Compound & Space group & Method & Hill shear modulus [GPa] & Polycrystalline Young's modulus (Hill) [GPa] & Elastic stiffness coefficient c$_{11}$ [GPa] & Elastic stiffness coefficient c$_{12}$ [GPa] & Elastic stiffness coefficient c$_{44}$ [GPa] & Polycrystalline Poisson's ratio ν (Hill average) \\
\hline
cubic In6 O12 S1 Sr4 & I$\bar{4}$3m & SevenNet-l3i5 (machine-learned potential) & 13.05 & 36.27 & 67.33 & 48.55 & 16.27 & 0.390 \\